When a (100)-oriented MnFe surface (Pmma) is calculated with r2SCAN, the work function Φ is 4.4 eV.
We ran r2SCAN on a (111)-oriented Ti$_2$Fe$_3$Pt$_3$ surface (Pmmm) and found that its work function Φ is 4.4 eV.
When the (001) surface of MgTaN2 (I41/amd) is calculated with r2SCAN, the work function Φ is 2.6 eV.
When a (101)-oriented CaIr$_3$Si$_2$ surface (Imma) is calculated with r2SCAN, the work function Φ is 4.7 eV.
When the (001) surface of Sc3AsTe3 (P21/m) is calculated with r2SCAN+rVV10, the work function Φ is 5.0 eV.
When the (112) surface of TiV5 (P-1) is calculated with PBEsol, the work function Φ is 3.8 eV.
When a (011)-oriented MnGa$_6$ surface (P2$_1$/m) is calculated with r2SCAN, the work function Φ is 4.3 eV.
We ran r2SCAN on the (201) surface of Fe3Co (P4/mmm) and found that its work function Φ is 4.0 eV.
We ran r2SCAN on the (103) surface of SmCuP2 (I4/mmm) and found that its work function Φ is 3.6 eV.
When the (10-12) surface of TiPtAl (P63/mmc) is calculated with r2SCAN, the work function Φ is 4.3 eV.
We ran r2SCAN on a (11-2)-oriented Sc$_2$Re$_2$B$_2$C surface (C2/m) and found that its work function Φ is 3.7 eV.
We ran r2SCAN on a (103)-oriented Mn$_2$Al surface (I4/mmm) and found that its work function Φ is 4.5 eV.
We ran r2SCAN on a (031)-oriented Ho$_2$Th surface (Immm) and found that its work function Φ is 3.6 eV.
When the (001) surface of TaGe (Pnma) is calculated with r2SCAN, the work function Φ is 4.3 eV.
We ran PBEsol on a (105)-oriented CaNi$_2$Ge$_2$ surface (I4/mmm) (spin-restricted) and found that its work function Φ is 3.7 eV.
When the (1-21) surface of Na13Pb2 (P-1) is calculated with r2SCAN, the work function Φ is 2.6 eV.
When a (133)-oriented La$_2$Ir$_5$B$_4$ surface (Fmmm) is calculated with r2SCAN, the work function Φ is 3.7 eV.
When a (0001)-oriented LiGdZn$_2$Ge$_2$ surface (P6$_3$/mmc) is calculated with r2SCAN, the work function Φ is 3.6 eV.
When a (100)-oriented B1 scandium monoselenide surface is calculated with r2SCAN, the work function Φ is 3.1 eV.
We ran r2SCAN on a (310)-oriented tetragonal diiron boride surface and found that its work function Φ is 4.4 eV. In experiments on Fe2B (I4/mcm), the work function is 3.3 eV.
When a (102)-oriented LiCu$_2$P$_2$ surface (I4/mmm) is calculated with r2SCAN, the work function Φ is 4.5 eV.
We ran r2SCAN on the (101) surface of MnNiSi (Pnma) and found that its work function Φ is 4.3 eV.
When the (201) surface of FeCo2B (Pnma) is calculated with r2SCAN, the work function Φ is 4.7 eV.
When a (110)-oriented Cu$_3$Be surface (P4/mmm) is calculated with r2SCAN, the work function Φ is 4.8 eV.